DFT results

Compound & Symmetry & Functional & Remark & Formation energy referenced to the P63/mmc phases of Ti$_3$In and Ti$_3$Bi [meV atom⁻¹] \\
\hline
intermetallic Ti$_6$InBi & P-6m2, No. 187 & GGA-PBEsol & doubtful: the cell and its end members may not have kept one structure & -7.009 \\